When tetragonal La2Pt3Zn4In intermetallic in P-4m2, No. 115 is calculated with DFT-PBEsol, the density of states within about 0.4 eV of the Fermi level is 0.544 states/eV per atom.

We ran r2SCAN+D3(BJ)-ATM+SOC on antimony substituting for copper (site 2 of 2) in tetragonal Cu3AsSe4 in I-42m, No. 121 (on 1 of 12 sublattice sites) and found that its density of states within about 0.4 eV of the Fermi level is 0.435 states/eV per atom.

When copper substituting for silver in orthorhombic Pd5Au2Ag intermetallic in Pbam, No. 55 (on 1 of 4 sublattice sites) is calculated with DFT-r2SCAN, the density of states within about 0.4 eV of the Fermi level is 1.000 states/eV per atom.

We ran DFT (LDA) on a neutral vanadium vacancy defect (site 1 of 3) in orthorhombic V5Cr intermetallic in Cmmm, No. 65 (24-atom supercell) and found that its density of states within about 0.4 eV of the Fermi level is 1.444 states/eV per atom.

We ran DFT-r2SCAN on lead substituting for aluminum (site 1 of 3) in trigonal AgAl5 intermetallic in P-3m1, No. 164 (on 1 of 20 sublattice sites) and found that its density of states within about 0.4 eV of the Fermi level is 0.364 states/eV per atom.

We ran DFT-PBEsol on tetragonal Ti2Rh intermetallic in I4/mmm, No. 139 and found that its density of states within about 0.4 eV of the Fermi level is 0.628 states/eV per atom.

When tetragonal LaScGa2 intermetallic in P4/mmm, No. 123 is calculated with vdW-DF, the density of states within about 0.4 eV of the Fermi level is 0.663 states/eV per atom.

We ran DFT-HSE06 on tetragonal VIr2Co intermetallic in P4/mmm, No. 123 and found that its density of states within about 0.4 eV of the Fermi level is 0.372 states/eV per atom.

We ran DFT (LDA) on monoclinic Ca2Pd2AsP in Cm, No. 8 and found that its density of states within about 0.4 eV of the Fermi level is 0.454 states/eV per atom.

We ran DFT (LDA) on carbon substituting for boron in cubic neptunium dodecaboride in Fm-3m, No. 225 (x_C = 8.33%) and found that its density of states within about 0.4 eV of the Fermi level is 0.396 states/eV per atom, its spin polarisation near the Fermi level is 34.47 %, its net spin moment of the cell is 1.486 μB and its largest spin moment on one atom is 1.502 μB.

We ran r2SCAN+D3(BJ) on trigonal ordered PtS0.75Te1.25 in P3m1, No. 156 and found that its density of states within about 0.4 eV of the Fermi level is 0.330 states/eV per atom.

We ran DFT (LDA) on a neutral H interstitial in Ga5AlSn in P4/mmm (28-atom cell) and found that its density of states within about 0.4 eV of the Fermi level is 0.379 states/eV per atom.

When tetragonal tantalum chromium carbide Ta3CrC4 in P4/mmm, No. 123 is calculated with DFT-PBEsol, the density of states within about 0.4 eV of the Fermi level is 0.437 states/eV per atom, the spin polarisation near the Fermi level is 20.52 % and the largest spin moment on one atom is 1.692 μB.

We ran r2SCAN+rVV10 on tetragonal MoCo2Cu intermetallic in I4/mmm, No. 139 and found that its density of states within about 0.4 eV of the Fermi level is 0.666 states/eV per atom.

When a neutral germanium vacancy defect (site 7 of 8) in orthorhombic Ge8SiC in Imm2, No. 44 (50-atom supercell) is calculated with r2SCAN+D3(BJ)-ATM, the density of states within about 0.4 eV of the Fermi level is 0.095 states/eV per atom.

We ran HSE12 on cadmium substituting for zinc in hexagonal Cr4ZnC2P in P-6m2, No. 187 (on 1 of 4 sublattice sites) and found that its density of states within about 0.4 eV of the Fermi level is 0.194 states/eV per atom, its spin polarisation near the Fermi level is -42.96 %, its net spin moment of the cell is 44.92 μB and its largest spin moment on one atom is 2.718 μB.